First-principles data

(CH3)2NNH2 adsorbed on Ru(0001) precovered with 9.8 NH per nm², 1.02 nm² cell | r2SCAN+rVV10//rev-vdW-DF2 (remark: the same calculation in rev-vdW-DF2 missed its lab check on clean surfaces; it binds differently on the clean surface) | adsorption energy penalty vs. the clean surface (positive = weaker binding) 1.32 eV